* HfO2: monoclinic HfO2 with 2 N and 1 Si added, and 1 Hf and 1 O removed, structure eeaa5c: r2SCAN energy change from the start -1.04 eV